YInSc2Ga2N6 in Cm by HSE → calculated band gap 2.71 eV
CaAgSeBr in R-3m, on the lattice of CaAgSeI by LDA (VWN) → calculated band gap 1.44 eV
SnTiTe4 in P2/m, at 1.5 GPa by rVV10 → lowest optical phonon at the zone centre (negative if imaginary) 46.89 cm⁻¹
Cs2HgF5 in P4/mmm by HSE12 → density of states within about 0.2 eV of the Fermi level 0.562 states/eV per atom, shear modulus (Hill average) 7.00 GPa, Young's modulus (Hill average) 18.31 GPa, elastic constant C11 23.57 GPa, elastic constant C12 6.04 GPa, elastic constant C13 10.02 GPa
Al2BAs2Sb in Imm2 by r²SCAN → volume 21.4 Å³ per atom
ordered Mg0.25Cd0.75S0.75Se0.25 in Cm by GGA-PBEsol → formation energy -0.80 eV per atom
TaGeAs in I4mm by optB88-vdW → lowest optical phonon at the zone centre (negative if imaginary) 140.8 cm⁻¹
GaAl2N3 in P4/nmm, -2.4% biaxial strain in the (110) plane by r²SCAN → volume 8.4 Å³ per atom
Al3AsSb2 in P3m1 by GGA-PBEsol → volume 27.0 Å³ per atom
Sc3HfSn2N2 in P3m1 by GGA-PBEsol → elastic constant C33 239.0 GPa, elastic constant C44 81.84 GPa, Poisson's ratio (Hill average) 0.232, longitudinal speed of sound in a polycrystal 5.707 km/s, transverse speed of sound in a polycrystal 3.370 km/s, elastic Debye temperature 437.1 K
NaCl-type BAs by WC (remark: doubtful: it includes the strain energy of another functional's geometry) → energy relative to the zinc blende structure 846.4 meV/atom
W in Im-3m, -0.5% uniaxial strain along [111] by HSE → density of states within about 0.2 eV of the Fermi level 0.299 states/eV per atom, mean Fermi velocity 9.729 10⁵ m/s
Ti2Ta2N3 in I4/mmm by HSE → volume 11.1 Å³ per atom
BeMgZn2Te4 in P-42m by PBEsol+U+D3(BJ)-ATM → bulk modulus 52 GPa
Ga3Al4P3As4 in R3m by LDA → calculated smallest direct gap 1.135 eV
PtZn2Cu4 in I4/mmm by GGA-PBEsol → formation energy -0.12 eV per atom